C30H26N12S2 [P-1]; r2SCAN+rVV10; electron occupation of the 3p subshell per sulfur atom 4.4; centroid of the occupied S 3p PDOS (E_VBM = 0) -1.36 eV
Zr3RhPt2Zn2Al [Amm2, no. 38]; DFT-r2SCAN; electron occupation of the 3d subshell per zinc atom 9.9; EF-referenced center of mass of the occupied Zn 3d partial DOS -7.24 eV; electron occupation of the 3p subshell per aluminum atom 2.4; EF-referenced center of mass of the occupied Al 3p partial DOS -3.14 eV
Pd8B2As [C2/m, no. 12]; DFT-r2SCAN; electron occupation of the 4d subshell per palladium atom 9.2; EF-referenced center of mass of the occupied Pd 4d partial DOS -3.20 eV; electron occupation of the 2p subshell per boron atom 2.2; EF-referenced center of mass of the occupied B 2p partial DOS -4.64 eV; electron occupation of the 4s subshell per arsenic atom 1.6; EF-referenced center of mass of the occupied As 4s partial DOS -11.93 eV
Pd2Pt4Cu3 [P3m1, no. 156]; DFT-r2SCAN; electron occupation of the 4d subshell per palladium atom 9.3; EF-referenced center of mass of the occupied Pd 4d partial DOS -2.60 eV; electron occupation of the 5d subshell per platinum atom 9.0; EF-referenced center of mass of the occupied Pt 5d partial DOS -3.28 eV; electron occupation of the 3d subshell per copper atom 9.8; EF-referenced center of mass of the occupied Cu 3d partial DOS -2.20 eV
Sc3HfZr4N8 [R-3m, no. 166]; DFT-r2SCAN; electron occupation of the 3d subshell per scandium atom 1.5; EF-referenced center of mass of the occupied Sc 3d partial DOS -4.10 eV; electron occupation of the 5d subshell per hafnium atom 2.3; EF-referenced center of mass of the occupied Hf 5d partial DOS -4.70 eV; electron occupation of the 4d subshell per zirconium atom 2.4; EF-referenced center of mass of the occupied Zr 4d partial DOS -4.32 eV
Cs2Rb3OsO6 [C2/m, no. 12]; DFT-r2SCAN; electron occupation of the 2p subshell per oxygen atom 5.0; centroid of the occupied O 2p PDOS (E_VBM = 0) -3.27 eV
ScAg2Au [I-4m2]; DFT-r2SCAN; electron occupation of the 3d subshell per scandium atom 1.9; EF-referenced center of mass of the occupied Sc 3d partial DOS -2.35 eV; electron occupation of the 4d subshell per silver atom 9.8; EF-referenced center of mass of the occupied Ag 4d partial DOS -5.11 eV; electron occupation of the 5d subshell per gold atom 9.7; EF-referenced center of mass of the occupied Au 5d partial DOS -4.84 eV
La2ScZnO [P4/mmm, no. 123]; DFT-r2SCAN; electron occupation of the 5d subshell per lanthanum atom 2.5; EF-referenced center of mass of the occupied La 5d partial DOS -1.51 eV; electron occupation of the 4f subshell per lanthanum atom 0.1; EF-referenced center of mass of the occupied La 4f partial DOS -1.76 eV; electron occupation of the 3d subshell per scandium atom 1.6; EF-referenced center of mass of the occupied Sc 3d partial DOS -1.92 eV
C17H9Cl2NO3Pb [P-1, no. 2]; r2SCAN+rVV10; electron occupation of the 6p subshell per lead atom 1.0; centroid of the occupied Pb 6p PDOS (E_VBM = 0) -2.39 eV; electron occupation of the 2p subshell per carbon atom 2.7; centroid of the occupied C 2p PDOS (E_VBM = 0) -5.34 eV; electron occupation of the 2p subshell per oxygen atom 4.4; centroid of the occupied O 2p PDOS (E_VBM = 0) -4.87 eV
C14H8CuN8 [Cc]; r2SCAN+rVV10; electron occupation of the 3d subshell per copper atom 9.2; centroid of the occupied Cu 3d PDOS (E_VBM = 0) -2.34 eV; electron occupation of the 2p subshell per carbon atom 2.6; centroid of the occupied C 2p PDOS (E_VBM = 0) -5.13 eV; electron occupation of the 2p subshell per nitrogen atom 3.7; centroid of the occupied N 2p PDOS (E_VBM = 0) -3.95 eV
Ba3Ga2TiO8 [P-3m1, no. 164]; DFT-r2SCAN; electron occupation of the 3d subshell per titanium atom 2.0; centroid of the occupied Ti 3d PDOS (E_VBM = 0) -3.33 eV; electron occupation of the 2p subshell per oxygen atom 5.1; centroid of the occupied O 2p PDOS (E_VBM = 0) -1.94 eV
Ra2Cu2PuS5 [C2/m, no. 12]; r2SCAN+rVV10; electron occupation of the 3d subshell per copper atom 9.7; centroid of the occupied Cu 3d PDOS (E_VBM = 0) -2.16 eV; electron occupation of the 6d subshell per plutonium atom 2.5; electron occupation of the 5f subshell per plutonium atom 5.1; centroid of the occupied Pu 5f PDOS (E_VBM = 0) -1.64 eV; electron occupation of the 3p subshell per sulfur atom 5.0